monoclinic La₂CoAg (P2₁/m, #11) by r²SCAN+rVV10 -> formation energy from the elements -0.08 eV atom⁻¹
ScTiNi (P-62m), Hf substituting for Ti, 1 in 9 by r2SCAN meta-GGA -> lattice parameter a 6.340 angstrom, lattice parameter c 4.389 angstrom, mean distance between the dopant and its 2 nearest neighbours 2.487 angstrom, ΔV_atom/V_atom 1.222 %